Compound; System; Method; Remark; Result
polar o-HfO₂ co-doped on the cation sublattice with Al (6.25%) and Ta (6.25%); zero external stress, single Hf₂₈Al₂Ta₂O₆₄ SQS cell, concerted ferroelectric switching by O migration across the cation layers via Pbcm; GGA-PBEsol; not checked against measurements; "activation barrier for ferroelectric switching 157.5 meV per formula unit; E_reversed − E_initial (dopants fixed in place) 2.6 meV per formula unit; spontaneous polarization P_s (half the switched charge along c) 73.5 μC/cm²"
gadolinium-doped HfO₂ in the polar Pca2_1 phase, Gd on 12.5% of cation sites with compensating V_O on 3.12% of O sites; zero external stress, single Hf₂₈Gd₄O₆₂ SQS cell, concerted ferroelectric switching by O migration across the cation layers via Pbcm; GGA-PBEsol; not checked against measurements; "activation barrier for ferroelectric switching 174.4 meV per formula unit; E_reversed − E_initial (dopants fixed in place) 24.1 meV per formula unit; spontaneous polarization P_s (half the switched charge along c) 69.4 μC/cm²"
polar orthorhombic (Pca21) Hf0.5Zr0.5O2 with Sc on 6.25% of the cation sites, compensating vacancies on 1.56% of the O sites and uncompensated vacancies on 3.12% of the O sites; stress-free, one quasi-random Hf15Zr15Sc2O61 cell, lowest unconstrained path found for polarization reversal in 32 formula units; r²SCAN+rVV10; "not checked against measurements; its saddle is one of uniform reversal; a path that begins at a vacancy wasn't tried"; activation barrier for ferroelectric switching 43.8 meV per formula unit
wurtzite AlN doped with B (8.33% of all cation sites), with the dopants restricted to alternating c-planes; mechanically free, Al₄₄B₄N₄₈ cell, homogeneous polarity inversion along the layered hexagonal pathway; HSE06 on r²SCAN+rVV10 geometries; not checked against measurements; activation barrier for ferroelectric switching 262.9 meV per formula unit